Relaxed structures from a DFT study of a C dangling bond (backed by three Si) near the interface of Al2O3 on 4H-SiC(0001)

They can include metastable forms and reference structures, such as a clean host or a free molecule. Learned potentials proposed many of the starting structures, and made any amorphous part.

A reaction's end (Al50C75H5O81Si75, charge +1), relaxed in r2SCAN:
286
Lattice="11.0974 0 0 -0.4268 11.0892 0 0.2194 0.2714 24.2736" pbc="T T T"
C 8.169 0.769 0.118
C 10.317 3.053 0.212
C 7.305 3.72 0.205
C 4.271 4.413 0.187
C 6.475 6.629 0.225
C 0.427 8.167 0.211
C 5.574 9.596 0.192
C 0.059 0.068 0.317
C 5.171 1.484 0.293
C 2.226 2.275 0.329
C 3.422 7.477 0.282
C 8.675 8.893 0.255
C 2.573 10.41 0.349
C 1.285 5.196 0.378
C 9.449 5.95 0.423
Si 6.474 0.233 0.806
Si 8.591 2.496 0.791
Si 5.603 3.236 0.837
Si 4.734 6.166 0.78
Si 6.883 8.373 0.794
Si 0.436 1.836 0.907
Si 7.719 5.422 0.905
Si 1.7 6.977 0.875
Si 3.921 9.159 0.927
Si 0.863 9.836 0.925
Si 8.981 10.654 0.851
Si 3.511 1.024 0.983
Si 2.629 4.018 0.996
Si 9.901 7.668 0.993
Si 10.695 4.716 1.056
C 6.462 0.274 2.722
C 8.595 2.499 2.721
C 5.597 3.242 2.742
C 4.731 6.2 2.71
C 6.903 8.414 2.713
C 9.023 10.648 2.746
C 3.468 1.033 2.823
C 0.494 1.785 2.779
C 2.612 3.991 2.837
C 7.725 5.446 2.788
C 1.743 6.94 2.777
C 9.872 7.681 2.843
C 3.885 9.174 2.791
C 0.896 9.896 2.795
C 10.711 4.717 2.882
Si 1.755 0.532 3.426
Si 9.86 1.282 3.397
Si 6.887 2.005 3.368
Si 3.911 2.763 3.438
Si 8.989 4.212 3.437
Si 6.013 4.97 3.392
Si 3.042 5.732 3.417
Si 8.152 7.178 3.414
Si 5.183 7.922 3.371
Si 2.181 8.662 3.425
Si 10.285 9.414 3.433
Si 7.31 10.139 3.378
Si 4.341 10.884 3.42
Si 0.906 3.495 3.469
Si 0.053 6.455 3.467
C 1.757 0.536 5.308
C 9.869 1.283 5.293
C 6.88 2.011 5.274
C 3.9 2.758 5.316
C 0.909 3.491 5.337
C 9.004 4.226 5.319
C 6.017 4.976 5.288
C 3.041 5.721 5.308
C 0.053 6.453 5.339
C 8.155 7.19 5.303
C 5.176 7.928 5.276
C 2.185 8.667 5.311
C 10.292 9.419 5.312
C 7.309 10.143 5.277
C 4.324 10.887 5.302
Si 6.459 0.287 5.919
Si 3.469 1.03 5.933
Si 0.478 1.765 5.943
Si 8.578 2.505 5.933
Si 5.612 3.251 5.925
Si 2.62 3.993 5.944
Si 7.725 5.467 5.931
Si 4.75 6.21 5.931
Si 9.862 7.69 5.939
Si 6.877 8.423 5.926
Si 3.898 9.16 5.93
Si 0.906 9.899 5.94
Si 9.009 10.646 5.927
Si 10.716 4.724 5.953
Si 1.762 6.944 5.953
C 6.449 0.285 7.803
C 3.467 1.034 7.812
C 0.482 1.766 7.823
C 8.575 2.508 7.819
C 5.615 3.259 7.81
C 2.619 3.992 7.825
C 10.719 4.725 7.831
C 7.737 5.477 7.811
C 4.751 6.214 7.818
C 1.762 6.94 7.833
C 9.866 7.696 7.813
C 6.874 8.427 7.813
C 3.892 9.165 7.822
C 0.911 9.895 7.821
C 9.008 10.65 7.808
Si 8.143 0.78 8.447
Si 5.18 1.53 8.431
Si 10.286 2.993 8.445
Si 4.331 4.487 8.446
Si 8.579 8.924 8.449
Si 10.725 11.123 8.443
Si 2.195 2.266 8.452
Si 7.316 3.768 8.461
Si 1.333 5.215 8.465
Si 9.441 5.977 8.454
Si 6.462 6.7 8.465
Si 3.469 7.44 8.463
Si 0.477 8.168 8.46
Si 5.598 9.653 8.467
Si 2.614 10.403 8.459
C 8.121 0.776 10.342
C 5.18 1.546 10.302
C 10.275 2.983 10.327
C 4.331 4.483 10.338
C 9.46 5.997 10.325
C 8.575 8.933 10.326
C 10.729 11.112 10.325
C 2.2 2.274 10.36
C 7.327 3.792 10.376
C 1.332 5.201 10.367
C 6.469 6.697 10.353
C 3.459 7.437 10.362
C 0.486 8.16 10.356
C 5.586 9.65 10.374
C 2.613 10.418 10.363
Si 0.478 1.757 10.911
Si 8.558 2.498 10.904
Si 5.626 3.264 10.923
Si 2.626 3.998 10.948
Si 8.999 10.652 10.917
Si 6.407 0.29 10.988
Si 3.491 1.062 10.963
Si 10.695 4.724 10.951
Si 7.791 5.537 11.046
Si 4.766 6.212 10.957
Si 1.754 6.914 10.973
Si 9.86 7.72 10.972
Si 6.874 8.419 11.006
Si 3.878 9.16 10.969
Si 0.91 9.881 10.959
H 0.507 1.71 12.387
H 4.729 6.182 12.449
O 10.598 4.677 12.536
O 6.181 0.344 12.62
O 3.634 1.156 12.642
O 8.441 2.44 12.566
O 5.616 3.202 12.595
O 2.771 4.017 12.628
O 1.838 6.869 12.64
O 9.751 7.904 12.627
O 6.909 8.29 12.606
O 3.746 9.255 12.625
O 0.892 9.696 12.607
O 9.082 10.742 12.552
O 8.016 5.702 12.681
Al 4.246 10.835 13.48
Al 4.017 2.921 13.555
Al 8.121 7.446 13.562
Al 9.57 1.071 13.748
Al 6.91 2.375 13.749
Al 9.363 4.136 13.666
Al 2.02 8.499 13.678
Al 10.169 9.457 13.693
Al 2.554 5.45 13.914
O 10.33 2.647 14.146
O 10.489 11.147 14.417
O 7.967 1.045 14.608
O 5.145 1.978 14.633
O 7.748 3.78 14.594
O 8.7 8.936 14.622
O 2.722 10.165 14.617
O 3.931 4.422 14.712
O 2.88 7.112 14.734
O 0.476 8.777 14.779
O 2.05 1.706 14.882
Al 1.106 11.08 14.86
Al 0.721 2.831 15.047
O 1.271 4.58 14.954
O 9.76 5.263 15.062
O 7.616 6.852 15.242
O 5.143 10.499 15.155
Al 7.923 5.165 15.711
Al 6.687 11.205 15.778
Al 0.148 5.526 15.964
Al 3.822 9.648 16.087
Al 4.738 1.4 16.232
Al 8.14 8.405 16.218
Al 4.436 4.428 16.392
Al 2.846 7.189 16.49
O 10.988 2.414 16.637
O 0.981 6.916 16.637
Al 0.375 8.64 16.598
O 0.599 10.692 16.615
O 6.228 4.434 16.688
O 4.535 8.034 16.829
O 6.394 1.41 16.884
O 2.318 8.91 16.877
O 7.356 10.036 16.906
O 4.056 2.807 17.122
O 3.469 11.165 17.062
O 9.699 8.482 17.15
O 8.842 5.058 17.322
O 3.254 5.556 17.267
Al 0.24 0.949 17.529
Al 6.895 3.006 17.579
O 0.336 4.731 17.626
Al 10.032 3.591 17.72
O 7.281 7.47 17.727
Al 1.916 10.464 17.874
O 8.55 2.585 17.982
Al 5.616 7.808 18.215
O 1.826 1.135 18.393
Al 1.872 5.189 18.402
Al 8.626 6.481 18.355
Al 3.28 2.128 18.547
O 0.571 9.085 18.624
O 9.695 11.256 18.574
Al 7.087 10.322 18.676
O 5.506 9.523 18.918
Al 9.884 9.057 18.963
O 6.271 3.496 19.249
O 2.38 3.56 19.216
O 10.567 2.695 19.257
Al 9.147 1.496 19.353
O 9.813 7.242 19.415
O 2.667 10.054 19.392
O 7.367 0.845 19.529
O 5.348 6.472 19.516
O 4.602 1.271 19.565
O 8.164 9.319 19.598
O 1.681 6.445 19.679
Al 4.276 10.521 19.739
O 8.129 5.532 19.776
Al 1.768 8.437 19.829
Al 6.47 5.129 19.934
Al 0.983 2.832 20.081
Al 6.116 2.077 20.317
O 3.365 8.15 20.598
Al 9.423 6.282 20.914
O 10.171 9.641 20.923
O 1.33 1.315 21.016
H 3.997 2.516 21.067
Al 4.421 6.92 21.051
O 9.542 1.133 21.185
O 0.697 4.159 21.197
Al 1.508 5.805 21.415
Al 8.476 9.169 21.394
Al 10.582 11.29 21.372
O 4.737 2.996 21.455
O 1.338 9.084 21.532
O 4.482 10.321 21.492
O 3.397 5.531 21.619
O 11.018 6.81 21.74
O 8.295 7.399 21.738
O 7.254 2.353 21.762
O 6.46 5.162 21.781
O 5.735 7.882 21.848
O 9.251 4.693 22.011
Al 3.008 9.315 22.049
O 7.24 10.35 21.966
Al 8.217 0.932 22.388
Al 7.662 3.965 22.512
Al -0.011 8.465 22.538
Al 5.729 9.587 22.506
Al 2.062 1.145 22.632
Al 3.96 4.163 22.63
Al 6.882 6.783 22.572
Al 10.838 4.216 22.727
O 0.458 0.48 23.097
O 2.693 2.739 23.072
O 3.529 8.031 23.129
O 9.388 9.201 23.108
O 2.655 10.86 23.107
O 1.244 5.225 23.221
H 5.319 1.733 23.473
H 9.713 6.27 23.609

A reaction's end (Al50C75H5O81Si75, charge +1), relaxed in r2SCAN:
286
Lattice="11.0974 0 0 -0.4268 11.0892 0 0.2194 0.2714 24.2736" pbc="T T T"
C 8.186 0.771 0.153
C 10.332 3.062 0.217
C 7.321 3.73 0.226
C 4.283 4.424 0.165
C 6.485 6.642 0.219
C 0.439 8.188 0.21
C 5.583 9.611 0.175
C 0.051 0.076 0.29
C 5.178 1.494 0.313
C 3.429 7.5 0.274
C 8.681 8.895 0.259
C 2.587 10.463 0.285
C 2.221 2.321 0.369
C 1.297 5.221 0.375
C 9.461 5.963 0.423
Si 6.486 0.232 0.82
Si 8.62 2.504 0.808
Si 5.601 3.264 0.844
Si 4.738 6.178 0.766
Si 6.893 8.385 0.793
Si 0.464 1.823 0.884
Si 7.734 5.445 0.915
Si 1.706 7 0.872
Si 3.921 9.191 0.903
Si 0.871 9.881 0.882
Si 9.011 10.654 0.888
Si 3.483 1.053 0.997
Si 2.639 4.04 1.002
Si 9.916 7.681 0.994
Si 10.709 4.727 1.052
C 6.467 0.282 2.727
C 8.603 2.507 2.728
C 5.602 3.252 2.743
C 4.735 6.211 2.701
C 6.905 8.425 2.712
C 3.471 1.044 2.831
C 0.493 1.789 2.776
C 2.62 4.01 2.844
C 7.733 5.458 2.791
C 1.751 6.954 2.774
C 9.881 7.691 2.844
C 3.889 9.191 2.774
C 0.911 9.913 2.772
C 9.022 10.649 2.77
C 10.719 4.727 2.88
Si 1.754 0.543 3.425
Si 9.872 1.288 3.403
Si 6.893 2.014 3.37
Si 3.912 2.776 3.44
Si 8.999 4.223 3.438
Si 6.017 4.983 3.39
Si 3.047 5.746 3.418
Si 8.16 7.192 3.414
Si 5.184 7.933 3.361
Si 2.185 8.678 3.414
Si 10.301 9.423 3.429
Si 7.314 10.145 3.388
Si 4.342 10.894 3.42
Si 0.911 3.498 3.463
Si 0.061 6.464 3.466
C 1.76 0.544 5.309
C 9.872 1.29 5.297
C 6.883 2.019 5.275
C 3.904 2.767 5.317
C 0.913 3.498 5.335
C 9.008 4.234 5.319
C 6.021 4.985 5.285
C 3.045 5.731 5.308
C 0.058 6.46 5.338
C 8.159 7.2 5.302
C 5.178 7.937 5.269
C 2.189 8.677 5.304
C 10.301 9.426 5.311
C 7.31 10.15 5.283
C 4.327 10.895 5.302
Si 6.46 0.294 5.92
Si 3.471 1.037 5.932
Si 0.482 1.773 5.944
Si 8.582 2.512 5.933
Si 5.614 3.26 5.925
Si 2.622 4.002 5.943
Si 7.729 5.476 5.929
Si 4.752 6.22 5.928
Si 9.868 7.698 5.937
Si 6.878 8.43 5.925
Si 3.9 9.168 5.927
Si 0.911 9.907 5.94
Si 9.014 10.653 5.926
Si 10.721 4.731 5.951
Si 1.766 6.955 5.95
C 6.45 0.292 7.803
C 3.469 1.04 7.812
C 0.485 1.772 7.824
C 8.577 2.514 7.819
C 5.616 3.265 7.809
C 2.621 3.998 7.824
C 10.721 4.731 7.83
C 7.739 5.483 7.809
C 4.753 6.22 7.816
C 1.764 6.947 7.831
C 9.868 7.702 7.811
C 6.874 8.431 7.812
C 3.893 9.17 7.821
C 0.913 9.901 7.821
C 9.01 10.655 7.808
Si 8.144 0.785 8.445
Si 5.181 1.536 8.431
Si 10.288 2.998 8.445
Si 4.332 4.493 8.444
Si 8.58 8.928 8.446
Si 10.727 11.129 8.442
Si 2.196 2.272 8.452
Si 7.318 3.774 8.459
Si 1.334 5.22 8.463
Si 9.443 5.982 8.451
Si 6.463 6.704 8.463
Si 3.47 7.446 8.461
Si 0.478 8.174 8.459
Si 5.6 9.658 8.465
Si 2.615 10.409 8.459
C 8.12 0.78 10.34
C 5.179 1.55 10.303
C 10.274 2.985 10.327
C 4.331 4.487 10.338
C 9.46 6 10.323
C 8.574 8.936 10.323
C 10.728 11.116 10.325
C 2.201 2.278 10.362
C 7.327 3.795 10.373
C 1.332 5.204 10.365
C 6.469 6.699 10.35
C 3.458 7.44 10.359
C 0.485 8.163 10.354
C 5.586 9.652 10.371
C 2.613 10.423 10.364
Si 0.477 1.76 10.912
Si 8.555 2.501 10.903
Si 5.626 3.267 10.921
Si 2.627 4.002 10.948
Si 10.696 4.727 10.949
Si 8.997 10.655 10.913
Si 6.406 0.292 10.987
Si 3.491 1.066 10.966
Si 7.79 5.537 11.041
Si 4.765 6.216 10.955
Si 1.753 6.917 10.969
Si 9.858 7.722 10.969
Si 6.873 8.42 11.004
Si 3.878 9.162 10.964
Si 0.908 9.885 10.959
H 0.508 1.712 12.388
H 4.729 6.187 12.447
O 10.596 4.677 12.534
O 9.067 10.739 12.548
O 6.177 0.34 12.619
O 3.634 1.161 12.647
O 8.43 2.444 12.567
O 5.617 3.206 12.593
O 2.775 4.02 12.63
O 1.83 6.869 12.635
O 9.742 7.902 12.624
O 6.905 8.283 12.604
O 3.75 9.252 12.62
O 0.886 9.697 12.607
O 8.016 5.691 12.678
Al 4.239 10.829 13.471
Al 4.029 2.93 13.554
Al 8.112 7.434 13.561
Al 9.556 1.067 13.746
Al 9.349 4.136 13.653
Al 2.001 8.489 13.675
Al 10.149 9.45 13.689
Al 6.903 2.378 13.758
Al 2.546 5.44 13.918
O 10.316 2.643 14.135
O 10.467 11.138 14.414
O 7.957 1.043 14.615
O 5.153 1.99 14.641
O 7.735 3.781 14.602
O 8.683 8.926 14.621
O 2.704 10.146 14.604
O 3.933 4.421 14.718
O 2.866 7.101 14.73
O 0.455 8.76 14.769
O 2.02 1.685 14.899
Al 1.085 11.062 14.854
Al 0.698 2.818 15.048
O 1.263 4.564 14.959
O 9.754 5.26 15.048
O 7.606 6.837 15.241
O 5.124 10.51 15.159
Al 7.939 5.157 15.718
Al 6.681 11.195 15.783
Al 0.134 5.507 15.966
Al 3.798 9.634 16.071
Al 4.733 1.373 16.226
Al 8.13 8.394 16.217
Al 4.429 4.409 16.403
Al 2.833 7.176 16.485
O 10.935 2.404 16.632
O 0.967 6.898 16.636
Al 0.355 8.62 16.588
O 0.56 10.665 16.603
O 6.214 4.406 16.764
O 4.523 8.023 16.822
O 6.385 1.386 16.913
O 2.298 8.892 16.86
O 7.348 10.027 16.91
O 3.431 11.144 17.034
O 4.039 2.783 17.107
O 9.685 8.461 17.151
O 8.864 5.064 17.316
O 3.249 5.548 17.263
Al 0.192 0.929 17.509
O 0.328 4.717 17.63
Al 6.847 2.971 17.657
Al 10.021 3.584 17.743
O 7.284 7.45 17.72
Al 1.881 10.442 17.856
O 8.513 2.62 18.074
Al 5.622 7.784 18.194
Al 8.644 6.486 18.349
O 1.778 1.104 18.371
Al 1.866 5.182 18.393
Al 3.226 2.103 18.508
O 9.613 11.246 18.525
O 0.557 9.079 18.616
Al 7.096 10.332 18.688
O 5.525 9.49 18.89
Al 9.878 9.086 18.965
O 2.368 3.556 19.17
O 10.592 2.66 19.257
O 4.535 1.173 19.437
Al 9.144 1.489 19.387
O 6.19 3.454 19.369
O 9.817 7.256 19.418
O 2.649 10.012 19.362
O 5.365 6.461 19.517
O 7.315 0.85 19.605
O 8.161 9.313 19.608
O 1.692 6.442 19.676
Al 4.268 10.449 19.663
O 8.152 5.505 19.765
Al 1.755 8.424 19.83
Al 6.489 5.123 19.938
Al 1.009 2.834 20.081
Al 5.866 1.991 20.332
O 3.369 8.146 20.601
Al 9.455 6.292 20.906
O 10.189 9.72 20.916
O 1.517 1.366 21.033
Al 4.42 6.905 21.043
O 9.603 1.181 21.195
O 0.719 4.168 21.185
Al 1.522 5.809 21.415
Al 8.525 9.163 21.392
O 4.51 10.347 21.432
Al 11.17 0.258 21.464
O 1.348 9.1 21.526
O 4.474 2.529 21.602
O 3.442 5.468 21.585
O 11.037 6.84 21.73
O 8.293 7.383 21.708
O 6.49 5.146 21.788
O 5.729 7.889 21.838
O 7.137 2.29 21.958
O 9.306 4.683 21.999
Al 3.012 9.336 22.042
O 7.286 10.336 21.98
Al 2.991 1.432 22.103
Al 8.398 0.824 22.462
Al 5.746 9.6 22.483
Al 3.94 4.068 22.611
Al 7.742 4.082 22.573
Al 6.882 6.811 22.567
Al 0.005 8.501 22.551
H 6.48 2.198 22.689
Al 10.9 4.18 22.734
O 2.735 10.964 23.03
O 0.284 0.368 23.134
O 3.526 8.045 23.118
O 9.377 9.136 23.111
O 2.629 2.806 23.162
O 1.259 5.25 23.214
H 5.22 1.677 23.507
H 9.735 6.285 23.609

A reaction's end (Al50C75H5O81Si75, charge +1), relaxed in r2SCAN:
286
Lattice="11.0974 0 0 -0.4268 11.0892 0 0.2194 0.2714 24.2736" pbc="T T T"
C 8.164 0.768 0.118
C 10.316 3.048 0.215
C 7.302 3.718 0.208
C 4.267 4.412 0.193
C 6.475 6.629 0.229
C 0.426 8.164 0.213
C 5.572 9.595 0.194
C 0.062 0.069 0.316
C 5.164 1.483 0.293
C 2.224 2.274 0.345
C 3.422 7.474 0.281
C 8.675 8.893 0.256
C 2.572 10.406 0.348
C 1.283 5.191 0.38
C 9.447 5.947 0.424
Si 6.471 0.232 0.807
Si 8.589 2.494 0.792
Si 5.599 3.235 0.839
Si 4.733 6.164 0.782
Si 6.882 8.372 0.796
Si 8.981 10.655 0.848
Si 0.438 1.833 0.912
Si 7.718 5.42 0.908
Si 1.699 6.973 0.874
Si 3.919 9.157 0.928
Si 0.862 9.835 0.925
Si 3.506 1.021 0.989
Si 2.626 4.015 1.007
Si 9.899 7.666 0.994
Si 10.693 4.712 1.055
C 6.46 0.272 2.723
C 8.593 2.496 2.723
C 5.595 3.239 2.744
C 4.73 6.198 2.713
C 6.903 8.412 2.715
C 9.022 10.647 2.745
C 3.468 1.028 2.828
C 0.492 1.782 2.783
C 2.611 3.988 2.845
C 7.724 5.443 2.79
C 1.743 6.937 2.777
C 9.871 7.679 2.844
C 3.884 9.171 2.792
C 0.895 9.893 2.796
C 10.71 4.714 2.883
Si 1.753 0.529 3.429
Si 9.86 1.28 3.399
Si 6.886 2.002 3.369
Si 3.91 2.759 3.442
Si 8.988 4.209 3.438
Si 6.012 4.967 3.393
Si 3.042 5.73 3.421
Si 8.152 7.176 3.415
Si 5.183 7.919 3.373
Si 2.18 8.659 3.426
Si 10.284 9.412 3.433
Si 7.31 10.138 3.378
Si 4.34 10.88 3.423
Si 0.904 3.492 3.473
Si 0.052 6.452 3.468
C 1.756 0.533 5.311
C 9.868 1.279 5.295
C 6.88 2.008 5.276
C 3.9 2.754 5.32
C 0.908 3.488 5.34
C 9.003 4.223 5.321
C 6.017 4.973 5.29
C 3.041 5.718 5.311
C 0.053 6.45 5.34
C 8.154 7.187 5.304
C 5.176 7.925 5.277
C 2.184 8.664 5.312
C 10.291 9.416 5.313
C 7.308 10.141 5.278
C 4.324 10.884 5.305
Si 6.458 0.283 5.92
Si 3.468 1.026 5.935
Si 0.478 1.762 5.946
Si 8.577 2.501 5.934
Si 5.611 3.248 5.927
Si 2.619 3.99 5.947
Si 7.725 5.464 5.933
Si 4.75 6.207 5.932
Si 9.862 7.687 5.94
Si 6.877 8.42 5.927
Si 3.897 9.156 5.932
Si 0.905 9.895 5.942
Si 9.009 10.643 5.928
Si 10.715 4.721 5.955
Si 1.761 6.941 5.955
C 6.449 0.282 7.804
C 3.467 1.03 7.814
C 0.482 1.762 7.825
C 8.575 2.504 7.82
C 5.615 3.255 7.812
C 2.619 3.988 7.827
C 10.719 4.722 7.833
C 7.737 5.474 7.812
C 4.751 6.211 7.82
C 1.762 6.937 7.835
C 9.866 7.693 7.814
C 6.874 8.423 7.814
C 3.892 9.161 7.824
C 0.911 9.891 7.823
C 9.008 10.647 7.81
Si 8.142 0.776 8.448
Si 5.18 1.526 8.433
Si 10.286 2.989 8.447
Si 4.331 4.484 8.447
Si 8.579 8.92 8.45
Si 10.725 11.12 8.444
Si 2.195 2.262 8.454
Si 7.317 3.765 8.462
Si 1.333 5.211 8.466
Si 9.441 5.974 8.455
Si 6.462 6.696 8.466
Si 3.468 7.437 8.465
Si 0.476 8.165 8.462
Si 5.598 9.649 8.469
Si 2.613 10.4 8.461
C 8.121 0.772 10.344
C 5.181 1.542 10.304
C 10.275 2.979 10.329
C 4.332 4.479 10.339
C 9.46 5.994 10.326
C 8.575 8.929 10.328
C 10.73 11.109 10.326
C 2.201 2.27 10.363
C 7.329 3.789 10.376
C 1.333 5.197 10.368
C 6.469 6.694 10.354
C 3.459 7.433 10.363
C 0.486 8.156 10.358
C 5.586 9.645 10.375
C 2.613 10.415 10.367
Si 0.478 1.753 10.913
Si 8.558 2.494 10.905
Si 5.628 3.261 10.922
Si 2.627 3.995 10.95
Si 8.999 10.649 10.918
Si 6.406 0.284 10.99
Si 3.492 1.059 10.967
Si 10.697 4.721 10.951
Si 7.792 5.533 11.047
Si 4.766 6.209 10.958
Si 1.755 6.91 10.975
Si 9.86 7.716 10.973
Si 6.875 8.415 11.008
Si 3.878 9.155 10.97
Si 0.91 9.877 10.962
H 0.508 1.705 12.388
O 10.602 4.676 12.537
H 4.73 6.179 12.45
O 6.178 0.331 12.622
O 3.636 1.155 12.646
O 8.441 2.436 12.567
O 5.621 3.203 12.593
O 2.775 4.015 12.63
O 1.839 6.865 12.642
O 9.75 7.901 12.629
O 6.909 8.286 12.608
O 3.745 9.249 12.628
O 0.892 9.691 12.61
O 9.081 10.737 12.553
O 8.017 5.699 12.681
Al 4.241 10.83 13.48
Al 4.027 2.926 13.554
Al 8.122 7.441 13.563
Al 9.57 1.068 13.747
Al 9.369 4.134 13.667
Al 2.018 8.494 13.681
Al 10.167 9.453 13.695
Al 6.914 2.379 13.754
Al 2.555 5.446 13.917
O 10.334 2.642 14.141
O 10.485 11.142 14.419
O 7.968 1.042 14.608
O 5.156 1.99 14.634
O 7.757 3.779 14.596
O 8.698 8.932 14.625
O 2.719 10.158 14.62
O 3.936 4.424 14.713
O 2.878 7.108 14.738
O 0.473 8.772 14.782
O 2.047 1.696 14.89
Al 1.101 11.073 14.866
Al 0.721 2.824 15.048
O 1.276 4.573 14.957
O 9.77 5.26 15.061
O 7.62 6.846 15.244
O 5.13 10.517 15.17
Al 7.935 5.162 15.716
Al 6.692 11.204 15.782
Al 0.155 5.515 15.972
Al 3.813 9.651 16.097
Al 4.746 1.388 16.223
Al 8.138 8.4 16.22
Al 4.445 4.419 16.392
Al 2.847 7.185 16.493
O 10.978 2.41 16.634
O 0.982 6.909 16.643
Al 0.37 8.63 16.6
O 0.587 10.685 16.619
O 6.239 4.429 16.691
O 4.533 8.036 16.834
O 6.399 1.405 16.887
O 2.313 8.906 16.881
O 7.357 10.032 16.908
O 4.061 2.797 17.116
O 3.449 11.173 17.066
O 9.696 8.469 17.157
O 8.871 5.069 17.322
O 3.265 5.551 17.269
Al 0.225 0.946 17.53
Al 6.893 2.999 17.587
O 0.363 4.712 17.634
Al 10.04 3.591 17.727
O 7.281 7.464 17.728
Al 1.898 10.454 17.882
O 8.551 2.597 17.992
Al 5.617 7.803 18.22
O 1.808 1.134 18.397
Al 1.893 5.179 18.409
Al 8.641 6.491 18.354
Al 3.292 2.078 18.528
O 0.57 9.084 18.627
O 9.678 11.252 18.572
Al 7.089 10.325 18.681
O 5.509 9.517 18.918
Al 9.883 9.065 18.971
O 2.435 3.543 19.237
O 10.58 2.683 19.254
O 6.267 3.497 19.25
Al 9.14 1.499 19.358
O 9.82 7.249 19.427
O 2.662 10.053 19.395
O 7.366 0.848 19.534
O 4.618 1.244 19.534
O 5.351 6.464 19.524
O 8.162 9.316 19.603
O 1.686 6.436 19.681
Al 4.278 10.509 19.738
O 8.142 5.531 19.769
Al 1.772 8.429 19.829
Al 6.484 5.129 19.942
Al 1.004 2.815 20.072
Al 6.068 2.075 20.317
H 4.048 3.37 20.609
O 3.377 8.149 20.588
Al 9.424 6.276 20.917
O 10.171 9.66 20.927
O 1.32 1.302 21.009
Al 4.425 6.919 21.062
O 9.524 1.155 21.199
O 0.709 4.145 21.191
O 4.658 3.137 21.331
Al 1.501 5.802 21.419
Al 8.479 9.171 21.397
Al 10.564 11.309 21.393
O 1.341 9.056 21.532
O 4.484 10.317 21.491
O 3.382 5.54 21.629
O 11.017 6.799 21.748
O 8.306 7.401 21.743
O 7.18 2.342 21.783
O 6.49 5.183 21.784
O 5.742 7.883 21.851
O 9.252 4.672 22.008
Al 3.011 9.307 22.046
O 7.239 10.347 21.969
Al 8.188 0.935 22.388
Al 7.65 3.962 22.515
Al -0.01 8.458 22.543
Al 5.728 9.585 22.508
Al 2.093 1.139 22.6
Al 6.892 6.79 22.577
Al 3.919 4.159 22.651
Al 10.84 4.195 22.722
O 0.478 0.491 23.102
O 2.702 2.724 23.093
O 3.536 8.024 23.126
O 9.392 9.205 23.11
O 2.66 10.847 23.105
O 1.249 5.205 23.223
H 5.312 1.725 23.471
H 9.712 6.263 23.61
